Computed values

PBEsol+SOC gives the (100) surface of FePdNi (space group I4mm) (6.5 Å film) a surface energy of 2.3 J/m². r2SCAN meta-GGA gives the (11-20) surface plane of Co2AgCu (space group R-3m) (7.7 Å film) a net magnetic moment of 0.9 μB per atom. BLYP predicts that ScCu5Ga6Si (space group P1) (far pair) (remark: doubtful: it includes the strain energy of another functional's geometry) has an interaction energy of the pair (negative for attraction) of -0.042 eV. r2SCAN meta-GGA gives the (010) surface plane of ordered TiNiGe0.5Si0.5 (space group Pmc21) (14.0 Å film) a surface energy of 2.5 J/m². GGA-PBEsol gives the (010) surface plane of Sc3In2Se6 (space group C2/m) (5.8 Å film) a density of states within about 0.2 eV of the Fermi level of 0.754 states/eV per atom. r2SCAN meta-GGA gives the (010) surface plane of Cu7Zn2Ga2 (space group Imm2) (10.8 Å film) a mean distance to the nearest neighbour of 2.453 Å, a distance between the film's outermost nuclei of 9.872 Å and a shortest distance between two atoms of 2.408 Å. r2SCAN meta-GGA gives a neutral Hf antisite on the Ti site (HfTi) in ordered Hf0.5Ti0.5N (space group R-3m) (28-atom cell) a density of states within about 0.4 eV of the Fermi level of 0.373 states/eV per atom. r2SCAN meta-GGA gives Li substituting for Au (LiAu) (site 1 of 2) in Au4Ag3Bi (space group Pmma) (1 in 16) a density of states within about 0.4 eV of the Fermi level of 0.265 states/eV per atom. r2SCAN meta-GGA gives neutral interstitial Se (Se_i) in ordered SnS0.5SeTe0.5 (space group C2/m) (24-atom cell) a largest shift of a host atom of 2.414 Å. r2SCAN meta-GGA predicts that MgHg2Te3 (space group P3m1) has a lattice constant a of 4.632 Å and a lattice constant c of 22.55 Å. r2SCAN+rVV10 gives RbMnVCl6 (space group P312) a density of states within about 0.2 eV of the Fermi level of 0.634 states/eV per atom, a spin polarisation near the Fermi level of 100 % and a largest spin moment on one atom of 4.521 μB. r2SCAN meta-GGA gives ordered NaSbSe0.5S1.5 (space group Pm) a median energy of the optical transitions of 3.883 eV and an energy of mixing from NaSbSe2 and NaSbS2 in the R-3m structure of 2.413 meV/atom.